compound & system & functional & remark & ΔE$_{seg}$ (substitutional site in bulk MoSi$_2$ → TiN fracture surface, < 0 if bound) [eV] \\
\hline
Al-for-Si substitution at the CSL interface of tetragonal MoSi$_2$(110) and TiN(111) (N-terminated) & one solute atom per 0.71 nm², matched at 4:9 surface cells, rotated by 0.1°, TiN strained by 0.9% and 0.6% & r2SCAN & not checked against measurements; an idealized interface, with no sites tried inside the TiN; the fracture surfaces are metastable & -0.85 \\